First-principles data

compound & symmetry & case & theory & theoretical band gap [eV] \\
\hline
hexagonal Al$_{3}$Co$_{2}$PtZr$_{3}$ & P-62m & (10-10) facet, d$_{slab}$ = 18.0 Å & HSE03 & 0.00 \\
monoclinic NaO$_{6}$Pb$_{2}$Ru & P2$_{1}$/c & (001) facet, d$_{slab}$ = 8.1 Å & r2SCAN meta-GGA & 0.00 \\
B$_{2}$Ru & - & film, in (110) orientation,, thickness of about 7 Å, with substitution of the outermost B by Al & HSE06 hybrid DFT & 0.00 \\
Ca2MgO3 & P-3m1 & - & rev-vdW-DF2 & 4.02 \\
MgAuP & P3m1 & - & HISS+SOC & 0.00 \\
TiRh3 & - & (111) film, about 13 Å thick & HSE06 hybrid DFT & 0.00 \\
Mg3Y3Au2Ga & P-62m & (10-10) surface, 6.6 Å film & DFT (PBEsol) & 0.00 \\
monoclinic Fe$_{2}$NbTe$_{3}$ & P2$_{1}$/m & 2D sheet, layer count 1 & PBEsol+DMFT & 0.00 \\
cubic CaMgYZn & F-43m & (110) facet, d$_{slab}$ = 7.8 Å & DFT (PBEsol) & 0.00 \\
trigonal HfLaO$_{6}$Sb & P312 & (11-20) facet, d$_{slab}$ = 5.4 Å & HSE06 hybrid DFT & 4.24 \\
orthorhombic CrNb$_{5}$ & Cmmm & (010) facet, d$_{slab}$ = 6.7 Å & HSE06 hybrid DFT & 0.00 \\
cubic CoFe$_{4}$In$_{4}$Ir$_{3}$Ti$_{4}$ & P-43m & - & DFT (PBEsol) & 0.00 \\